Calculated properties

Formula & Space group & Functional & Volume per atom [A^3/atom] \\
\hline
Ge$_{4}$SiO$_{4}$Se$_{6}$ & I$\bar{4}$, no. 82 & r²SCAN & 29 \\
Sc3VO6 & R-3 & r2SCAN+U & 12 \\
Sc2NbMo2C4H & R-3m & PBEsol & 11 \\
NpK$_{6}$B$_{48}$ & Pm$\bar{3}$m, no. 221 & r²SCAN & 11 \\
VNi$_{2}$Cu$_{3}$O$_{6}$ & C2/m, no. 12 & r²SCAN & 11 \\
Ti2O2N & Pmmn & r²SCAN & 10 \\
Be2Mn2Al3Rh5Se16 & P2/m & r²SCAN & 20 \\
Bi$_{3}$Sm$_{8}$O$_{9}$ & I$\bar{4}$m2, no. 119 & r2SCAN+rVV10 & 20 \\